| crystal | space group | case | functional | remark | result |
|---|---|---|---|---|---|
| Nb4Mo3Ni2 | P-3m1, #164 | - | HISS | - | theoretical band gap 0.0 eV |
| Y3GeN | Pm-3m | - | PBEsol | - | density of states within about 0.2 eV of the Fermi level 0.552 states/eV per atom |
| MgCoNi2B | P4/mmm, #123 | - | PET-OMat-S (machine-learned potential) | - | elastic constant C44 68.99 GPa; Poisson's ratio (Hill average) 0.281; longitudinal speed of sound in a polycrystal 6.626 km/s; transverse speed of sound in a polycrystal 3.658 km/s; elastic Debye temperature 540.6 K |
| CH7P7O4 | Pc, #7 | at 4.5 GPa | HSEsol | doubtful | mean electron effective mass 1.56 electron masses |
| Mg2LaTaO6 | C2/m | - | HSE06 | - | theoretical smallest direct gap 4.717 eV |
| SbAs5S3Se6 | Cm, #8 | -1.5% uniaxial strain along [100] | GLLB-SC | - | theoretical smallest direct gap 0.889 eV |
| Cs6BiSbS6 | R3m | - | PBEsol | - | onset of strong absorption (10 per μm) 2.810 eV; reflectance at 589 nm 18.68 %; refractive index at 589 nm 2.522; extinction coefficient at 589 nm 0.002; refractive index at 193 nm 1.856; extinction coefficient at 193 nm 1.412 |
| AuCuGaAl | F-43m, #216 | - | N12 | - | formation energy -0.1 eV per atom |
| SrZnSi2O6 | R-3, #148 | - | PBEsol | - | shear modulus (Hill average) 65.59 GPa; Young's modulus (Hill average) 168.6 GPa; elastic constant C11 326.5 GPa; elastic constant C12 105.4 GPa; elastic constant C13 33.03 GPa |
| TiIrCoCu | Pmmm, #47 | - | BLYP | - | net magnetic moment 0.2 μB per atom |
| CrMoP2 | P-3m1 | - | PBEsol+DMFT | - | largest lasting moment of a d shell in the paramagnet 0.424 μB; largest instantaneous moment of a d shell 1.971 μB; mass enhancement of the quasiparticles 1.325 |
| CaIrAl4Si2 | P4/mmm, #123 | - | r2SCAN | - | volume 18 Å³ per atom |
| CdSnZnSe3 | P3m1, #156 | - | PBEsol | - | volume 22 Å³ per atom |
| Na4Si3Ge | Pmm2 | - | TPSS | - | theoretical band gap 0.0 eV |
| Ta5Pb | Cmmm, #65 | - | HSE06 | - | lowest optical phonon at the zone centre (negative if imaginary) 65.76 cm⁻¹ |
| Cs2Pt4SeS5 | Cm, #8 | - | HSE06 | - | mean distance from the Cs site to its 6 nearest neighbours 3.672 Å |
| TlGaSTe | P3m1, #156 | +3% biaxial strain in the (0001) plane, other dimensions held | rev-vdW-DF2 | - | density of states within about 0.2 eV of the Fermi level 0.108 states/eV per atom; energy relative to the unstrained cell 10.07 meV/atom; mean in-plane stress, positive in tension 1.835 GPa |
| NaCaSb | F-43m, #216 | - | HSE06 | - | formation energy -0.9 eV per atom |
| CsCl-type CoSi | Pm-3m | -4.5% biaxial strain in the (001) plane, other dimensions held | r2SCAN-L | - | density of states within about 0.2 eV of the Fermi level 0.494 states/eV per atom; mean Fermi velocity 3.543 10⁵ m/s; spin polarisation near the Fermi level -42.46 %; largest spin moment on one atom 0.576 μB; energy relative to the unstrained cell 63.55 meV/atom; mean in-plane stress, positive in tension -22.96 GPa |
| strontium copper oxychloride (Sr2CuO2Cl2) | I4/mmm, #139 | - | PBEsol | - | density of states within about 0.2 eV of the Fermi level 0.122 states/eV per atom |
| Co7Pd | P-6m2, #187 | - | TM | - | net magnetic moment 1.5 μB per atom |
| Al2GaPAs2 | Imm2, #44 | +2.25% shear strain between [100] and [001] | HSE06+D3(BJ) | - | theoretical smallest direct gap 2.433 eV |
| BaPbGe2O6 | Fm-3m, #225 | - | MN15-L | - | mean electron effective mass 0.14 electron masses |
| Sr4SbPBr2 | P2_1/m, #11 | - | AM05 | - | hole mass (harmonic mean over directions) 0.558 m_e |